DFT results

Q: What does r2SCAN+rVV10 give for a free-standing (001) film of 6 cation layers cut from monoclinic (P21/c) HfO2 (with 2 × (O replaced by 2 F) on each face per 26 Å² cell) (remark: not checked against measurements)?
A: The average bond length of surface F bonded to 1 cation is 1.89 Å, the average atoms-in-molecules (AIM) charge per surface F atom bonded to 1 cation is -0.65 e, the avg. bond length of surface F (CN = 2) is 2.08 Å, the average Bader charge on surface F atoms bonded to 2 cations is -0.73 e, the avg. bond length of surface O (CN = 3) is 2.08 Å and the average Bader charge on surface O atoms bonded to 3 cations is -1.30 e.

Task: estimate the r2SCAN+rVV10 result for a free-standing (101) film of 8 cation layers cut from polar orthorhombic (Pca21) ZrO2 (polar axis c, with 3 × (O replaced by 2 F) on each face per 37 Å² cell) (remark: not checked against measurements; it may have no barrier to the lower form; only metastable).
Answer: mean bond length of F bound to 1 cation (at the polarization's negative face) 1.88 Å, mean Bader charge of F bound to 1 cation (at the polarization's negative face) -0.66 e, avg. F bond length (F CN = 2, negative polar face) 2.15 Å, average Bader charge of F bonded to 2 cations at the negative polar face -0.77 e, avg. F bond length (F CN = 3, negative polar face) 2.32 Å and average Bader charge of F bonded to 3 cations at the negative polar face -0.78 e